Within MACE-MPA-0 (machine-learned potential), a (10$\bar{1}$0) slab of CoNi$_2$Al$_3$ [P$\bar{3}$m1] (slab thickness = 17.5 Å) is found to have a surface energy of 1.96 J/m². Within PET-MAD-S 1.6 (machine-learned potential), a (11$\bar{2}$0) slab of hcp Rh (slab thickness = 8.2 Å) is found to have a surface energy of 2.53 J/m². The (110) surface of ZrGeTe4 [Cmc21] (7.7 Å film) was studied in DFT-PBE, where its surface energy equals 0.49 J/m². Within SevenNet-l3i5 (machine-learned potential), the (11-20) surface of AgCuAl2O4 [P-6m2] (5.8 Å film) is found to have a surface energy of 1.03 J/m². Within EAM (force field), the (10-11) surface of Pt2Cu3 [R-3m] (6.9 Å film) is found to have a surface energy of 2.15 J/m². A (010) slab of Co$_2$Ge [Pnma] (slab thickness = 3.8 Å) was studied in DFT-PBEsol, where its surface energy equals 1.84 J/m². A (11$\bar{2}$0) slab of Li$_2$TaNbO$_6$ [R$\bar{3}$] (slab thickness = 7.7 Å) was studied in vdW-DF-C09 (remark: doubtful: it includes the strain energy of another functional's geometry), where its surface energy equals 1.51 J/m². Within MACE-MPA-0 (machine-learned potential), a (10$\bar{1}$1) slab of PtAs$_2$ [P$\bar{3}$m1] (slab thickness = 10.5 Å) is found to have a surface energy of 0.36 J/m². A (010) slab of ZrTiSi$_2$ [Pmc2$_1$] (slab thickness = 5.2 Å) was studied in PET-OMat-S (machine-learned potential), where its surface energy equals 2.13 J/m². Within DFT-PBEsol, the (11-20) surface of CdSnAs2 [R-3m] (4.0 Å film) is found to have a surface energy of 0.40 J/m². The (101) surface of CuO [P42/mmc] (5.1 Å film) was studied in PBE+D3(BJ) (remark: doubtful: it includes the strain energy of another functional's geometry), where its surface energy equals 0.85 J/m². Within DFT-PBE, a (100) slab of Ti$_2$SiSn [Pmn2$_1$] (slab thickness = 7.6 Å) is found to have a surface energy of 1.37 J/m². A (110) slab of MoB [I4$_1$/amd] (slab thickness = 6.5 Å) was studied in DFT (LDA), where its surface energy equals 3.17 J/m². A (110) slab of zinc-blende CuCl (slab thickness = 11.5 Å) was studied in DFT-PBE (remark: doubtful: the cells may differ in a second way, such as a distortion that only some of them made, so their differences needn't come from the stated change), where its surface energy equals -0.17 J/m². A (100) slab of VNbO$_4$ [Imm2] (slab thickness = 8.0 Å) was studied in DFT-PBEsol (remark: doubtful: it includes the strain energy of another functional's geometry), where its surface energy equals 0.60 J/m². Within PET-OMat-S (machine-learned potential), a (11$\bar{2}$0) slab of InAl$_2$P$_2$As [P3m1] (slab thickness = 6.0 Å) is found to have a surface energy of 0.66 J/m². A (11$\bar{2}$0) slab of In$_2$AlSb$_3$ [P3m1] (slab thickness = 9.1 Å) was studied in DFT-PBE (remark: doubtful: it includes the strain energy of another functional's geometry), where its surface energy equals 0.39 J/m². Within DFT-PBE, a (010) slab of BiSb$_3$SeTe$_5$ [Cm] (slab thickness = 6.4 Å) is found to have a surface energy of 0.27 J/m². Experimentally, Cd (phase not stated) has a mean surface energy of 0.675 J/m² (563 to 573 K). Within DFT-PBEsol, the (10-10) surface of hcp Cd [P63/mmc] (7.6 Å film) (remark: doubtful) is found to have a surface energy of 0.54 J/m². Within DFT-PBEsol, a (11$\bar{2}$0) slab of TaWN$_2$ [P3m1] (slab thickness = 9.1 Å) (remark: doubtful: the cells may differ in a second way, such as a distortion that only some of them made, so their differences needn't come from the stated change) is found to have a surface energy of 1.35 J/m². Within DFT-PBEsol, the (100) surface of CoNiSi4 [P4/nmm] (5.6 Å film) is found to have a surface energy of 1.82 J/m². Within EAM (force field), a (101) slab of Mo$_2$Co [I4/mcm] (slab thickness = 3.7 Å) is found to have a surface energy of 2.26 J/m². A (001) slab of SnS$_2$ [Fd$\bar{3}$m] (slab thickness = 5.2 Å) was studied in PET-OMat-S+D3(BJ) (machine-learned potential), where its surface energy equals 0.50 J/m². Within DFT-PBE, a (11$\bar{2}$0) slab of Ga$_3$Al$_2$As$_5$ [R3m] (slab thickness = 6.1 Å) is found to have a surface energy of 0.65 J/m².